DFT results

monoclinic Au2 Mg8 Pt1 in No. 12; DFT-r2SCAN; plasma frequency: 6.09 eV; rms Fermi velocity: 9.11 ×10⁵ m/s; resistivity times mean free path: 12.7 ×10⁻¹⁶ Ω m²; lowest plasma frequency: 5.34 eV; highest plasma frequency: 6.48 eV; resistivity times mean free path along best axis: 11.6 ×10⁻¹⁶ Ω m²
orthorhombic In3 Mg1 Y2 in No. 69; DFT-r2SCAN; permittivity at 633 nm (ε1): 4.5; permittivity at 633 nm (ε2): 23
monoclinic Ca2 Cr1 Nb1 O6 in No. 14; r2SCAN+U shifted to the HSE06 gap; refractive index at 589 nm (at 14° from c): 2.20; refractive index at 589 nm (at 49° from a): 2.21; refractive index at 589 nm (along b): 2.22
monoclinic Ho1 Na2 Pu1 Te4 in No. 10; r2SCAN+rVV10 shifted to the HSE06 gap (remark: 4f levels left out); theoretical onset above band gap: 0.07 eV; onset of direct absorption at 10 per μm: 2.60 eV; direct absorption at 589 nm: 4.1 per μm; efficiency of an ideal solar cell 0.5 μm thick by direct absorption: 24.1 %
orthorhombic As1 Mg1 O5 V1 in No. 19; r2SCAN shifted to the HSE06 gap; refractive index at long wavelengths: 1.77; electronic permittivity: 3.13; refractive index at 589 nm: 1.80; birefringence at long wavelengths: 0.117; birefringence at 589 nm: 0.132; Abbe number: 33
orthorhombic F6 Ga1 Mg1 Tl1 in No. 74; DFT-r2SCAN; field gradient Vzz (Tl): -8.28 ×10²¹ V/m²; field gradient's asymmetry (Tl): 0.17; field gradient Vzz (Mg): -1.01 ×10²¹ V/m²; field gradient's asymmetry (Mg): 0.18; quadrupole coupling size (Mg): 4.86 MHz; highest NQR line (Mg): 1.45 MHz
hexagonal Ga1 Mo3 Te3 in No. 176; r2SCAN+rVV10; quadrupole coupling size (Mo): 3.69 MHz; highest NQR line (Mo): 1.06 MHz; field gradient Vzz (Te): -14.6 ×10²¹ V/m²; field gradient's asymmetry (Te): 0.83
Pr2Co2Al in Immm; DFT-r2SCAN; mean spins with what they induce (Co): 1.18 μB
tetragonal Ni4 Si2 Sr1 in No. 140; DFT-r2SCAN; formation energy: -0.42 eV per atom
Rb3KNp2Se6 in C2/m; r2SCAN+rVV10 shifted to the HSE06 gap; refractive index at long wavelengths: 2.28; electronic permittivity: 5.20; refractive index at 589 nm: 2.66; birefringence at long wavelengths: 0.231; birefringence at 589 nm: 0.496; onset of direct absorption at 1 per μm: 1.91 eV
tetragonal Mn1 Pt3 Sn4 Sr2 in No. 115, 119Sn Mössbauer spectroscopy; DFT-r2SCAN; mean isomer shift against CaSnO3 or SnO2: 1.71 mm/s
trigonal F6 In1 Mo1 Zn1 in No. 149; r2SCAN+U; nearest neighbours (Zn–F): 2.04 Å; nearest neighbours (Mo–F): 2.07 Å; nearest neighbours (In–F): 2.74 Å